Simulation summary

InGaZnO4 in the amorphous state, In atom (neighbours O at 2.05, 2.11, 2.12, 2.27 and 2.33 Å; nearest metal Zn at 3.10 Å; 2.47 Å from the defect) at interstitial H (charge 0; as H on metal; nearest metals Zn at 1.8 Å, Zn at 2.4 Å, Ga at 2.4 Å, In at 2.5 Å and In at 2.9 Å) / LAK on r2SCAN geometries (remark: a learned potential made the glass; this form is never the stable one in HSE06) / local s spin magnetization inside the PAW sphere -0.004 electrons / on-site p spin magnetisation within the PAW radius -0.001 electrons / d spin density integrated over the atom's PAW sphere 0.003 electrons